First-principles data

compound, symmetry, case, theory, density of states within about 0.4 eV of the Fermi level [states/eV per atom]
In3Ga3N5As, P3m1, -, rev-vdW-DF2, 0.169
Sn7Ge3PbSi, P3m1, P = 4.5 GPa, PBEsol+D3, 0.093